Calculated properties

1. Pb3Sn2Se2Te3 (R3m), Cl_Se center (next to 6 Pb), x_Cl = 16.7%: HSE06 (remark: doubtful: the cells may differ in a second way, such as a distortion that only some of them made, so their differences needn't come from the stated change) calculated widest band gap in the vicinity of the Fermi level 0.588 eV
2. B3 BeSe, Cr_Be center, on 1 of 27 sublattice sites: r2SCAN calculated widest band gap in the vicinity of the Fermi level 1.606 eV; vs measured: undoped BeSe (adamantine, F-43m): band gap 4.3 eV (300 K)